Compound, Symmetry, Case, Functional, Remark, Result
La2TeH4, R-3m, "P_Te center, doped with 25% phosphorus", r2SCAN, doubtful, maximum site-projected spin moment 0.610 μB
Ni2CoFe6Mn6, Cm, -, HISS, -, DOS near E_F (about ±0.4 eV) 0.246 states/eV per atom; spin polarisation near the Fermi level 5.55 %; maximum site-projected spin moment 3.673 μB
Ni5Pd2Pt2, C2/m, -, PBEsol, -, a-axis length 10.94 Å; cell length b 3.725 Å; c-axis length 5.812 Å; ρ 13.25 g cm⁻³; average nearest-neighbour interatomic distance 2.509 Å; conventional unit cell angle β 108.5 degrees
Ni4CaSb2(100), P42/mnm, 7.5 Å thick film, HSE06, -, computed E_gap 0.00 eV
Sn2HfS6, -, two-dimensional structure, PBEsol, -, computed width of the largest electronic gap close to E_F 0.953 eV; computed highest occupied to lowest unoccupied eigenvalue gap 0.953 eV
CrSiTe3, R-3, "two-dimensional structure, layer number N = 1", rev-vdW-DF2, -, ionization potential 5.13 eV
paratellurite (TeO2), -, "Co_Te center, sublattice concentration 1/8", PBEsol, -, substitution energy E_sub 2.08 eV
Pt2WTiSi4, P4/mmm, "vanadium-on-titanium substitution, sublattice concentration 1/4", r2SCAN+D3(BJ), -, substitution energy E_sub 0.81 eV
TlCaSCl, R3m, -, rev-vdW-DF2, -, V/N 27.7 A^3/atom
HgCu2SiSSe3(010), Cm, 12.0 Å thick film, r2SCAN, -, surface energy σ 0.46 J/m^2
BiSnAu2, -, "(001) slab, ~8 Å thick ({10-10} of the parent hexagonal lattice), outermost Bi replaced by In", TASK, -, work function φ 3.84 eV
In2CuAg2Au3, Cm, -, PBEsol, -, a-axis length 18.76 Å; cell length b 3.012 Å; c-axis length 5.178 Å; ρ 12.97 g cm⁻³; average nearest-neighbour interatomic distance 2.772 Å; conventional unit cell angle β 105.8 degrees
CdSbO2Cl, P21/m, "(110) surface, 6.6 Å film", SG4, -, computed E_gap 2.57 eV
CaGa2Sn, Pnma, "Mg substituting for Sn, 1 in 8", r2SCAN, -, a-axis length 7.328 Å; cell length b 4.468 Å; c-axis length 11.42 Å; ⟨d⟩ from the doped site to its 5 NNs 2.720 Å; volume change per atom -1.089 %
FeB, Cmcm, "Sb_Fe center, sublattice concentration 1/12", N12, -, DOS near E_F (about ±0.4 eV) 0.796 states/eV per atom; spin polarisation near the Fermi level -42.97 %; total spin magnetic moment of the cell 12.62 μB; maximum site-projected spin moment 1.410 μB
Mn2Y3Ge7, P2/m, "v_Ge^{0} center (site 3 of 4), 24-atom simulation cell", AM05, -, DOS near E_F (about ±0.4 eV) 0.650 states/eV per atom; spin polarisation near the Fermi level -6.67 %; total spin magnetic moment of the cell 2.033 μB; maximum site-projected spin moment 1.489 μB
Mg3Si2, P4/mbm, "Ge substituting for Si, 1 in 16", r2SCAN+SOC, -, DOS near E_F (about ±0.4 eV) 0.263 states/eV per atom
CrLaS3, Pnma, "P_S center (next to 2 Cr), sublattice concentration 1/24", WC, -, total spin magnetic moment of the cell 23 μB; maximum site-projected spin moment 2.872 μB
NbMoSSe3, Pmm2, -, r2SCAN+SOC, -, DOS near E_F (about ±0.4 eV) 0.450 states/eV per atom
Pb6STe2Se3, C2/m, -, MACE-MPA-0 (machine-learned potential), -, ΔE_f -0.51 eV per atom
Co5NiAgCu, P2, "neutral Ni vacancy, 32-atom cell, from the pure elements", PBEsol, -, defect formation energy 1.35 eV
Zn2Cs2STe2(110), C2/m, 12.4 Å thick film, HSE06, -, computed E_gap 2.96 eV
RhCr, P4/mmm, -, r2SCAN, -, V/N 12.6 A^3/atom
V2La3N6(101), I4/mmm, 7.6 Å thick film, PBEsol+DMFT, -, computed E_gap 0.00 eV
Zr6MoRh, I4/mmm, -, BEEF-vdW, -, DOS near E_F (about ±0.2 eV) 1.098 states/eV per atom
CuAcTeO6(11-20), P312, 5.2 Å thick film, PBEsol, -, net magnetization 0.00 μB per atom
FrAgSnCl5F, P1, -, HSE06, doubtful: two programs disagree under PBEsol, computed E_gap 3.65 eV
ordered In0.5Ga0.5As0.75Sb0.25(010), Cm, 10.6 Å thick film, HSEsol, -, ionization potential 5.22 eV
SrO(10-11), P63/mmc, 11.9 Å thick film, rigid-ion Morse (force field), -, surface energy σ 0.86 J/m^2
MgCN2, R-3m, "Ga_Mg center, doped with 25% gallium", HSE06, -, computed width of the largest electronic gap close to E_F 2.009 eV; computed highest occupied to lowest unoccupied eigenvalue gap 0.000 eV
ordered Cd0.2Hg0.8Te, Cm, "Al_Hg center (site 2 of 2), sublattice concentration 1/12", r2SCAN, -, a-axis length 7.972 Å; cell length b 23.30 Å; c-axis length 4.635 Å; ⟨d⟩ from the doped site to its 4 NNs 2.671 Å; volume change per atom -0.141 %
In3Ir2, -, "(0001) slab, ~11 Å thick, outermost In replaced by Cd", r2SCAN, -, DOS near E_F (about ±0.2 eV) 0.420 states/eV per atom